Q: What does DFT-r2SCAN give for trigonal Li4Ni5O7 in P-3m1, no. 164 (remark: the magnetic order is undecided)?
A: The maximum atomic magnetic moment μ_max is 1.61 Bohr magnetons, the magnetization is 0.00 T and the ferromagnetic stabilization energy relative to the lowest competing magnetic order is -95.6 meV per magnetic atom.

Q: What does DFT-r2SCAN give for rock salt europium monoxide?
A: The maximum atomic magnetic moment μ_max is 6.65 Bohr magnetons, the magnetization is 2.53 T, the magnitude of the spin polarization at the Fermi level is 84 % and the ferromagnetic stabilization energy relative to the lowest competing magnetic order is 22 meV per magnetic atom.
As measured, EuO (Fm-3m) has an ordered moment of 6.9 μB (rock salt, for Eu) and a saturation magnetisation of 2.4 T (NaCl type, approximate).

Q: What does DFT-PBE give for tetragonal BaScSb in I4/mmm, no. 139?
A: The maximum atomic magnetic moment μ_max is 0.38 Bohr magnetons, the magnetization is 0.09 T, the magnitude of the spin polarization at the Fermi level is 51 % and the ferromagnetic stabilization energy relative to the lowest competing magnetic order is 7 meV per magnetic atom.

Q: What does BEEF-vdW give for tetragonal PaAl4 in I4/mmm, no. 139 (remark: the magnetic order is undecided)?
A: The maximum atomic magnetic moment μ_max is 0.66 Bohr magnetons, the magnetization is 0.11 T, the magnitude of the spin polarization at the Fermi level is 40 % and the ferromagnetic stabilization energy relative to the lowest competing magnetic order is 3 meV per magnetic atom.